Calculations on the gas-phase reaction InOBr⁻ → InBr + O⁻ with ωB97M-V//ωB97X-D3(BJ) (remark: not checked against measurements) yield a 0 K dissociation energy of 2.79 eV.
Calculations on loss of a neutral N atom from gaseous NCl⁺ to give Cl⁺ with ωB97M-V//ωB97X-D3(BJ) (remark: not checked against measurements) yield a 0 K dissociation energy of 5.01 eV.